## hexagonal Mg14GaSn in P-6m2, no. 187, Ga_Mg^{0} (next to 12 Mg), 32-site supercell
LDA results
density of states within about 0.4 eV of the Fermi energy: 0.420 states/eV per atom

## tetragonal Cu2ZnAlTe4 in I-42m, no. 121, V_Al^{0}, 32-site supercell
r2SCAN results
density of states within about 0.4 eV of the Fermi energy: 0.545 states/eV per atom

## tetragonal ScPdAuAg in I-4m2, no. 119
r2SCAN+D3(BJ) results
density of states within about 0.2 eV of the Fermi energy: 0.379 states/eV per atom
mean carrier speed at the Fermi energy: 5.281 10⁵ m/s

## AgAlS2 in P3m1, Hf substituting for Ag, 1 in 9
PBEsol results
ΔE_sub: 0.4 eV

## hexagonal ZrNbAlC in P63mc, no. 186, In_Al, 1 in every 8 substituted
MS1 results
density of states within about 0.4 eV of the Fermi energy: 0.330 states/eV per atom

## monoclinic BaTiAs2O8 in C2/m, no. 12, Si_As, 1 in every 8 substituted
HSE06 results
remark: doubtful: two programs disagree under PBEsol
ΔE_sub: -2.3 eV

## MgLaZnIn2 in I-4m2, (100) surface, 4.5 Å film
HSE06 results
calculated energy gap: 0.0 eV

## tetragonal Ba5Ca in P4/mmm, no. 123
PBEsol results
density of states within about 0.4 eV of the Fermi energy: 1.457 states/eV per atom

## Sc6NiGa5 in Cmmm
r2SCAN results
mean atomic volume: 18 Å^3/atom

## cubic Fe2GaAl in Fm-3m, no. 225, Fe_Al^{0}, relative to the pure elements, supercell of 32 atoms
SCAN+rVV10 results
remark: doubtful: it includes the strain energy of another functional's geometry
E_f: 1.2 eV

## SrRh2Zn2 in I4/mmm
PBEsol results
bulk modulus B: 101 GPa

## Hf2NbAg in P4/mmm
OFR2 results
remark: doubtful: it includes the strain energy of another functional's geometry
E_form: 0.0 eV per atom

## monoclinic Hg2Zn3Se3Te2 in Cm, no. 8, (010) surface plane, 8.5 Å thick film
HSE06 results
calculated min. direct gap: 1.967 eV

## rhombohedral InAl6P4As3 in R3m, no. 160, In_Al^{0} (site 3 of 6), 42-site supercell
r2SCAN+rVV10 results
calculated largest gap near E_F: 1.511 eV
calculated HOMO-LUMO gap: 1.511 eV

## monoclinic YSc5Ni2Zn4 in C2/m, no. 12
PBEsol results
polycrystalline longitudinal sound velocity: 5.141 km s⁻¹
shear sound speed (polycrystalline): 2.748 km s⁻¹
θ_D from elastic constants: 351.6 K

## SrCaMgP2, (110) film, roughly 8 angstroms thick, using the ordered phase's crystallographic axes, outermost calcium atoms replaced by cadmium
HISS results
ionization potential (IP): 4.4 eV

## CaMgGa3 in I-4m2
LDA results
density of states within about 0.2 eV of the Fermi energy: 0.250 states/eV per atom

## Ag2CdSiSeTe3 in Cm
r2SCAN results
E_form: -0.3 eV per atom

## tetragonal Ru2NiAl2 in I4mm, no. 107
optB86b-vdW results
calculated energy gap: 0.0 eV

## Ra2PbTeO6 in Fm-3m
r2SCAN results
electron band mass: 0.37 m₀

## monoclinic MgCu9In2 in C2/m, no. 12, In_Cu^{0} (site 3 of 3), 36-site supercell
r2SCAN results
average outward breathing displacement of the defect's nearest neighbours: 0.115 Å
largest atomic shift in the host crystal: 0.216 Å

## orthorhombic Sr4Pd8BiSb3 in Fmm2, no. 42
vdW-DF-C09 results
density of states within about 0.4 eV of the Fermi energy: 0.443 states/eV per atom

## monoclinic Pb5SnTe6 in C2/m, no. 12, (010) surface plane, 6.8 Å thick film
r2SCAN results
E_surf: 0.5 J/m²

## IrPtNi2Al4 in Cm, Pd substituting for Ni (next to 8 Al, 4 Ir, 1 Ni and 1 Pt), 1 in 8
PET-OMat-S (machine-learned potential) results
ΔE_sub: -0.3 eV

## SrBi2HfO6 in R3
RS-DDH results
calculated largest gap near E_F: 4.609 eV
calculated HOMO-LUMO gap: 4.609 eV

## hexagonal Mo4GaGeC2 in P-6m2, no. 187, Si_Ge, 1 in every 4 substituted
r2SCAN results
ΔE_sub: -0.2 eV

## tetragonal FePd2Cu in P4/mmm, no. 123, (110) surface plane, 7.7 Å thick film
SevenNet-0 (machine-learned potential) results
E_surf: 1.2 J/m²

## trigonal Pb2CdSeTe2 in P-3m1, no. 164
HSE06 results
calculated largest gap near E_F: 0.611 eV
calculated HOMO-LUMO gap: 0.611 eV

## hexagonal Gd6FeBi2 in P-62m, no. 189
PBEsol results
remark: doubtful
density of states within about 0.4 eV of the Fermi energy: 2.222 states/eV per atom
spin polarization near the Fermi level: -50.55 %
highest spin moment of any atom: 7.311 μB

## monoclinic MnVB6 in Cm, no. 8
r2SCAN results
density of states within about 0.4 eV of the Fermi energy: 0.241 states/eV per atom
spin polarization near the Fermi level: 24.51 %
shear modulus (VRH average): 211.0 GPa
Hill-averaged Young's modulus: 496.3 GPa
highest spin moment of any atom: 1.464 μB
formation energy referenced to the C2/m phases of VB3 and MnB3: 18.42 meV atom⁻¹

## monoclinic Ga5P2AsSb2 in C2, no. 5
HSE06 results
calculated largest gap near E_F: 0.915 eV
calculated HOMO-LUMO gap: 0.915 eV

## Rb2MgFeH6 in P-3m1, (11-20) surface, 9.0 Å film
LAK results
electron affinity (EA): 1.9 eV